| Formula | Space group | Case | Theory | Remark | Result |
|---|---|---|---|---|---|
| Al$_{0.25}$Ga$_{0.75}$N coherently grown on (0001)-oriented GaN | - | Al atom (bonded to 1 H at 1.77 Å and 4 N at 1.92 to 2.00 Å; bonded to the added H; 4.2 Å into the Al0.25Ga0.75N from the interface at the Ga face (0001) of GaN) at interstitial H (charge -1; 4.8 Å into the Al0.25Ga0.75N from the interface at the Ga face (0001) of GaN) in a stack | HSE06 ΔSCF | atoms' shifts narrowly missed their lab check; one small model of the interface; the alloy is an ordered stand-in; the frozen core made Al's shifts 12% off in test molecules | core-level Al 2p binding-energy shift (relative to the mean line inside the Al0.25Ga0.75N without the defect) -0.60 eV |
| ZnGaInO$_4$ | No. 10 | vacancy-Al pair (Va$_{Ga}$–Al$_{Ga}$), Ga and Zn ordered in rows, charge -3, atom: Al with 5 O at 1.73 to 2.14 Å, part of the defect | PBEsol ΔSCF on r2SCAN geometries | such values missed their lab check, which had only other elements | core-level Al 2p binding-energy shift (relative to Al on Ga's site at charge 0) -1.30 eV |
| β-Ga$_2$O$_3$ | No. 12 | F-Al pair (F$_{O}$–Al$_{Ga}$), charge +1, on the Ga site with 6 O at 1.94 to 2.07 Å and the O site with 3 Ga at 1.84 to 1.94 Å, atom: Al with 5 O at 1.85 to 1.98 Å and 1 F at 2.02 Å, part of the defect | PBEsol ΔSCF on r2SCAN geometries | such values missed their lab check, which had only other elements | core-level Al 2p binding-energy shift (relative to Al on Ga's site at charge 0) 0.74 eV |
| alpha-Al2O3 | R-3c | C on O's site next to Ga on Al's site, charge -2, atom: Al with 3 O at 1.77 to 1.84 Å and 1 C at 1.99 Å, part of the defect | HSE06 ΔSCF on r2SCAN geometries | such values missed their lab check, which had only other elements | core-level Al 2p binding-energy shift (relative to the perfect crystal) -1.44 eV |
| Al$_2$O$_3$ film on the As-terminated GaAs(001) substrate | - | Al atom (bonded to 5 O at 1.86 to 1.94 Å and 1 As at 2.79 Å; 1.8 Å into the amorphous Al2O3 from the interface) in a stack | HSE06 ΔSCF | atoms' shifts narrowly missed their lab check; one small model of the interface; the frozen core made Al's shifts 12% off in test molecules | core-level Al 2p binding-energy shift (relative to the mean line inside the amorphous Al2O3) -0.80 eV |
| Al$_2$O$_3$ on In$_{0.5}$Ga$_{0.5}$As(001) (cation-term.) | - | Al atom (bonded to 5 O at 1.79 to 1.96 Å; 1.8 Å into the amorphous Al2O3 from the interface) in a stack | r2SCAN ΔSCF on HSE06 geometries | atoms' shifts narrowly missed their lab check; one small model of the interface; the alloy is an ordered stand-in; the frozen core made Al's shifts 12% off in test molecules | core-level Al 2p binding-energy shift (relative to the mean line inside the amorphous Al2O3) -0.78 eV |
| wurtzite AlN | - | vacancy-B pair (Va$_{N}$–B$_{Al}$), charge +1, atom: Al with 3 N at 1.88 to 1.90 Å, 1.9 Å from the defect | r2SCAN ΔSCF | such values missed their lab check, which had only other elements | core-level Al 2p binding-energy shift (relative to the perfect crystal) 0.35 eV; initial-state part of the Al 2p shift (relative to the perfect crystal) 0.79 eV; final-state (screening) part of the Al 2p shift (relative to the perfect crystal) -0.44 eV |
| all-amorphous Al$_2$O$_3$-on-SiO$_2$ stack | - | Al atom (bonded to 4 O at 1.77 to 1.98 Å and 1 Si at 2.58 Å; 1.5 Å from the defect's centre; 0.2 Å into the amorphous Al2O3 from the interface) at an O vacancy (charge 0; 0.5 Å into the amorphous SiO2 from the interface) in a stack | HSE06 ΔSCF | atoms' shifts narrowly missed their lab check; one small model of the interface; the frozen core made Al's shifts 12% off in test molecules | core-level Al 2p binding-energy shift (relative to the same atom without the defect) 0.06 eV |